Computed values

When the (F_O + P_Si) complex in tetragonal HfSiO4 [I4_1/amd] (charge -1, spin 1/2, about C1 symmetry, nucleus: Si with 4 O at 1.66 to 1.74 Å and 1 P at 2.45 Å, 2.45 Å from the atom with the most spin) is calculated with r2SCAN on HSE06 geometries (remark: this charge is never the stable one), the spin density integrated over the atom's Voronoi cell is 0.032 electrons.

We ran r2SCAN meta-GGA on a Zn atom (with a share of the trapped electrons; neighbours O at 1.94, 1.94 and 2.29 Å; nearest metal In at 2.72 Å; 2.82 Å from the defect) at an O vacancy holding one H (charge -1; as H on metal; the missing O was bonded to 4 In; nearest metals In at 1.7 Å, In at 2.4 Å, In at 2.5 Å, In at 2.5 Å and Zn at 2.8 Å) in amorphous indium zinc oxide with an atomic In:Zn ratio of 2:1 (remark: not checked against measurements; a learned potential made the glass; it may ionize in a larger cell; metals trap two of the electrons, and in HSE06 such forms are almost never as stable as charge +1; includes a lasting rearrangement of the glass; without the cell's charged background, about 0.2 eV higher per unit of positive charge; with the core hole its sign may differ) and found that its initial-state Zn 1s core-level shift (CLS) from the mean Zn binding energy in the defect-free film is 1.10 eV and its defect-induced initial-state shift in the Zn 1s binding energy of the same atom is 1.07 eV.

When a surface Y atom (bonded to 5 O, and to 2 O of the adsorbate; 1.4 Å below the adsorbate-free surface's top heavy atom) beside reacted hexafluoroacetylacetone (enol) (split into C5HF6O2 (on Y) and H (on O)) on fluorinated bixbyite Y2O3(111) with a bridging fluorine density of 3.1 × 10¹⁴ cm⁻² (coverage 0.52 per nm²) is calculated with HSE06 ΔSCF on r2SCAN+rVV10 geometries (remark: its lab check passed, but had no case like this; its calibration, in a metal, may not carry over; other products may be lower; less sure for a transition metal in a compound), the binding energy Eb of the yttrium 3d5/2 level with respect to the vacuum level of the surface without adsorbates (calibrated to one measured line) is 161.61 eV.

When an F atom (bonded to Pt of the surface) of the adsorbed product of the step WF6 → WF5* + F* on bare (111)-oriented platinum surface (coverage 0.94 per nm²) is calculated with PBEsol ΔSCF on r2SCAN+rVV10 geometries (remark: not checked against measurements; the program warned about the relaxation's electronic state; the product may have lower forms), the BE(F 1s) + Φ(adsorbate-free surface) − BE(F 1s, F bonded to W in WF6 gas) is -6.05 eV.

We ran HISS on interstitial H near the interface of amorphous Al2O3 on ZnO(11-20) (4.2 Å into the amorphous Al2O3 from interface 2, bonded to 1 O at charge +1, bonded to 1 Al at charge -1) (remark: one site in one model; one charge is only metastable; includes a wider rearrangement of the stack; not converged with the cell's size; the same calculation in HSE06 missed its lab check) and found that its +1/-1 CTL relative to the ZnO VBM is 4.30 eV.

We ran r2SCAN+rVV10 on Sr_As in monoclinic As2Se3 [P2_1/c] (on the 4e site with 3 Se neighbours at a mean 2.42 Å) and found that its Bader charge on Sr for defect charge state q = +3 is 1.53 e, its Bader charge on Sr for defect charge state q = +1 is 1.50 e and its Bader charge on Sr for defect charge state q = -1 is 1.49 e.

When a Zn atom (neighbours O at 1.94, 1.98 and 2.01 Å; H at 1.71 Å; nearest metal Zn at 3.01 Å; 1.71 Å from the defect) at an O vacancy holding two H (charge +2; as one H on metal and a hydroxyl; the missing O was bonded to 4 Zn; nearest metals Zn at 1.9 Å, Zn at 1.9 Å, Zn at 2.0 Å, Zn at 2.0 Å and Ga at 3.6 Å) in amorphous multicomponent oxide with In, Ga and Zn cations in a mole ratio of 5:1:6 is calculated with LAK on r2SCAN geometries (remark: such values missed their lab check; a learned potential made the glass), the ⁶⁷Zn quadrupole coupling constant (C_Q) is -12.8 MHz and the asymmetry parameter of the nuclear quadrupole interaction is 0.13.

We ran HISS on Pt_Al in α-Al2O3 [R-3c] (net spin 1 μB at charge -4 and 0 μB at charge -5) (remark: it has rearranged away from the named sites; one charge is never the lowest (negative U); the same atoms are lower as another defect; an unsure charge correction; this method missed its lab check) and found that its transition level ε(4-/5-) measured from the VBM is 7.39 eV and its transition level ε(4-/5-) measured down from the CBM is 2.05 eV.

We ran HSE06//r2SCAN+rVV10 on the removal of one surface atom as SiI2(g) on originally adsorbate-free Si(111) in the (2×2) adatom/rest-atom reconstruction, with 2.6 I nm⁻² added by adsorption (1.53 nm² cell) (remark: not checked against measurements; a rebuilt layer, which a real surface needn't reach; an upper bound) and found that its minimum removal energy over the sites sampled, any ligands coming from the surface is 4.30 eV.

When a Si atom (in SiH2; bonded to 2 H, and to 3 Co of the surface) of the adsorbed product of the step SiH2Cl* → SiH2* + Cl* (earlier: SiH2Cl2 dissociates at its bond to Cl) on bare Co(0001) (coverage 1.19 per nm²) is calculated with RPBE ΔSCF on r2SCAN+rVV10 geometries (remark: not checked against measurements; the product may have lower forms), the work-function-corrected Si 2p3/2 BE shift (adsorbate-free surface Φ added) relative to Si coordinated by 2 H and 2 Cl in gas-phase SiH2Cl2 is -4.65 eV.

When the second transition-state structure of Si-N bond rupture in aqueous Si(NH2)(OH)2-NHSiH3 (Si₃N₄ cluster) by OH⁻ plus N(CH3)4⁺ (3 further explicit waters, etchant at 1 mol/L, its parts already together, associative path; at this point: 2 H transfers) is calculated with B3LYP-D4/C-PCM, the length of the Si–N bond to the leaving group is 1.747 Å and the imaginary-mode frequency νi (magnitude) is 1039 1/cm.

When W_i in 4H-SiC (4H polytype, charge +4, atom: W with 6 C at 1.87 to 2.67 Å and 5 Si at 2.26 to 2.49 Å, part of the defect) is calculated with HSE06 ΔSCF on r2SCAN geometries (remark: such values missed their lab check, which had only other elements), the W 4f core-level shift with respect to the tungsten interstitial in the 0 charge state is 4.50 eV.

We ran r2SCAN ΔSCF on an O atom (bonded to 1 B at 1.39 Å, 1 Si at 1.64 Å and 1 Mo at 2.38 Å; bonded to the added B; 2.3 Å into the amorphous SiO2 from the electrode's outer plane) at interstitial B (1.7 Å into the amorphous SiO2 from the electrode's outer plane) in a stack of amorphous SiO2 film with Mo(110) top and bottom electrodes and 1.8 × 10¹⁴ cm⁻² of extra oxygen (remark: atoms' shifts narrowly missed their lab check; one small model of the interface; the stack has a lower, rebuilt form; includes a wider rearrangement of the stack; the oxide's binding energies are probably too high) and found that its O 1s core-electron binding energy (CEBE) from the Fermi level, with one-line calibration to experiment is 532.47 eV.

We ran r2SCAN+rVV10//rev-vdW-DF2 on the reaction 4/5 Ti5Si3(s) + TiCl4(g) → 3/5 Ti5Si4(s) + 2 TiCl2(s) (remark: this method missed its lab check, putting depositions too far uphill) and found that its reaction energy (electronic) is -1.61 eV, its reaction free energy at 200 °C with each gas at 1 bar is -0.40 eV, its reaction free energy at 300 °C with each gas at 1 bar is -0.16 eV and its reaction free energy at 400 °C with each gas at 1 bar is 0.07 eV.

When GaSb (F-43m) with Mg on 1.56% of the Ga sites (2.7×10²⁰ cm⁻³) (periodic array of neutral dopants, at the undoped r2SCAN+rVV10 lattice, no spin-orbit coupling) is calculated with LAK on r2SCAN geometries (remark: the same calculation in HSE06 missed its lab check), the optical bandgap increase with EF lowered rigidly in the undoped host bands to give the same hole count is 0.319 eV, the hole optical mass from rigid-band filling of the pure host to the same carrier concentration is 0.310 m_0 and the rigid-band unscreened plasma energy of the pristine host at equal hole density is 1.10 eV.

When Sn_La in hexagonal La2O3 [P-3m1] (net spin 0 μB at charge +1 and 1 μB at charge 0, in a metastable form at charge +1) is calculated with DD-r2SCAN (remark: one charge is never the lowest (negative U); from an extrapolated curve; such barriers missed their lab check, and real ones can be far lower), the classical electron-capture energy barrier from the crossing of the configuration-coordinate curves, initial charge +1 is 0.27 eV.